Calculated properties

We ran r2SCAN on a Ga atom (bonded to 5 O; 3.83 Å from the defect) at an O vacancy (charge 0; the missing O was bonded to 1 In, 2 Ga and 1 Zn; nearest metals In at 1.2 Å, Ga at 1.7 Å, Ga at 2.3 Å, Zn at 2.6 Å and In at 3.6 Å) in amorphous InGaZnO4 (cooled at 270 K/ps) (remark: not checked against measurements; a learned potential made the glass; with the core hole its sign may differ) and found that its initial-state contribution to the Ga 1s binding energy shift from the average over Ga atoms in the defect-free film is 0.19 eV and its Ga 1s binding energy shift in the initial-state approximation, relative to the same atom without the defect is 0.10 eV.